Sc2GeS4 [Fd-3m], lattice fixed to that of Sc2GeSe4 by r2SCAN → avg. NN distance r_NN 2.690 Å, ⟨d_NN⟩ (S site, 4-fold coordination) 2.692 Å
LaIrAs [I4_1md], uniaxially strained by -4.5% along [100], zero transverse strain by r2SCAN → avg. NN distance r_NN 2.671 Å, shortest bond length from La to its first coordination sphere 3.154 Å, d_max from La to its first coordination shell 3.316 Å
NbMoW5 [Cm], (001)-plane biaxial strain: +3%, cell clamped out of plane by r2SCAN → avg. NN distance r_NN 2.734 Å, shortest bond length from Nb to its first coordination sphere 2.772 Å, d_max from Nb to its first coordination shell 2.843 Å
MgPb3Sn2S6 [P3m1], on the lattice of MgPb3Sn2Se6 by r2SCAN (remark: doubtful: two programs disagree under PBEsol) → avg. NN distance r_NN 2.818 Å
VWGe4 [C2/m], (100)-plane biaxial strain: -2.4%, cell clamped out of plane by r2SCAN → avg. NN distance r_NN 2.612 Å, shortest bond length from V to its first coordination sphere 2.602 Å, d_max from V to its first coordination shell 2.771 Å
TiWAl10 [P312], (0001)-plane biaxial strain: +1.5%, cell clamped out of plane by PBEsol → avg. NN distance r_NN 2.770 Å, shortest bond length from Ti to its first coordination sphere 2.805 Å, d_max from Ti to its first coordination shell 2.873 Å
NaYCo4O8 [F-43m], (001)-plane biaxial strain: -3%, cell clamped out of plane by r2SCAN → avg. NN distance r_NN 1.918 Å, shortest bond length from Y to its first coordination sphere 2.061 Å, d_max from Y to its first coordination shell 2.061 Å
Mn2Li5Ga [Pbam], lattice fixed to that of Mn2Ag5Ga by PBEsol → avg. NN distance r_NN 2.658 Å, ⟨d_NN⟩ (Li site, 12-fold coordination) 2.847 Å
VNiSi [Pnma], +2.25% shear, axes [001] and [100] by r2SCAN → avg. NN distance r_NN 2.329 Å, shortest bond length from V to its first coordination sphere 2.494 Å, d_max from V to its first coordination shell 3.262 Å
L12 PtCo3, lattice fixed to that of PtCu3 by PBEsol → avg. NN distance r_NN 2.594 Å, ⟨d_NN⟩ (Co site, 12-fold coordination) 2.594 Å
IrCoCu2Al6 [P3m1], +4.5% shear, axes [0001] and [1-100] by r2SCAN → avg. NN distance r_NN 2.433 Å, shortest bond length from Ir to its first coordination sphere 2.410 Å, d_max from Ir to its first coordination shell 2.866 Å
ReNbS4 [R3m], lattice fixed to that of ReVS4 by rev-vdW-DF2 → avg. NN distance r_NN 2.420 Å, ⟨d_NN⟩ (Nb site, 6-fold coordination) 2.444 Å
oxammite (C2H10N2O5), (100)-plane biaxial strain: +2.4%, cell clamped out of plane by HSE06+D3 → avg. NN distance r_NN 1.096 Å, shortest bond length from H to its first coordination sphere 0.983 Å, d_max from H to its first coordination shell 1.037 Å
TaWMo3 [Cm], (001)-plane biaxial strain: -3.6%, cell clamped out of plane by r2SCAN → avg. NN distance r_NN 2.637 Å, shortest bond length from Ta to its first coordination sphere 2.667 Å, d_max from Ta to its first coordination shell 2.765 Å
Ta2TiSiC4 [P3m1], (10-10)-plane biaxial strain: +2%, cell clamped out of plane by r2SCAN → avg. NN distance r_NN 2.019 Å, shortest bond length from Si to its first coordination sphere 1.932 Å, d_max from Si to its first coordination shell 2.016 Å
CdCuZn2Se4 [I-42m], lattice fixed to that of MgCuZn2Se4 by r2SCAN → avg. NN distance r_NN 2.420 Å, ⟨d_NN⟩ (Cd site, 4-fold coordination) 2.617 Å